SnCdAg₂SeS₃ (No. 8) / DD-r²SCANH with spin-orbit coupling / DD-r²SCANH E_g(min. direct) − E_g(fundamental): 0.00 eV
ordered ZnSe₀.₂S₀.₈ (No. 160) / DD-r²SCANH with spin-orbit coupling / DD-r²SCANH E_g(min. direct) − E_g(fundamental): 0.00 eV